HSE12s run on monoclinic HfO2 [P21/c], Rh substituting for Hf, 1 in 8 finished: computed widest gap near the Fermi level = 2.557 eV, computed gap between filled and empty levels = 2.557 eV, net spin moment of the cell = 1 μB, largest spin moment on one atom = 0.585 μB [measured: undoped HfO2 (monoclinic, P21/c): band gap 6.0 eV (approximate)]
optB86b-vdW run on monoclinic Ga1 P1 Rb1 [C2/m, #12], point defect Te_P, 1 out of 12 finished: computed widest gap near the Fermi level = 0.207 eV, computed gap between filled and empty levels = 0.000 eV
HSE run on chalcopyrite copper gallium diselenide [I-42d, #122], point defect W_Ga, 1 out of 8 finished: computed widest gap near the Fermi level = 0.606 eV, computed gap between filled and empty levels = 0.606 eV, net spin moment of the cell = 1 μB, largest spin moment on one atom = 0.734 μB [measured: undoped CuGaSe2 (chalcopyrite, I-42d): band gap 1.68 eV]
HSE run on tetragonal Al2 N3 Sc1 [I-4m2, #119] finished: computed widest gap near the Fermi level = 3.626 eV, computed gap between filled and empty levels = 3.626 eV